Computed values

formula	space group	theory	ρλ product along the least favorable axis [×10⁻¹⁶ Ω m²]
orthorhombic Al<sub>3</sub>Cu<sub>2</sub>Ti	Cmmm	r2SCAN	20.5